Crystal & Case & Method & Remark & 0/-1 trap level above the valence band edge of amorphous Al$_{2}$O$_{3}$ [eV] \\
\hline
extra H atom at an interstitial site near the amorphous Al$_{2}$O$_{3}$/amorphous SiO$_{2}$ interface & depth of 3.5 Å in amorphous SiO$_{2}$ from interface 2, 1 O neighbor(s) in charge state +1, 2 Al neighbor(s) in charge state -1 & DFT-r2SCAN & one site in one model; a metastable level in HSE06; its depth differs with its charge; the same calculation in HSE06 missed its lab check & 1.37 \\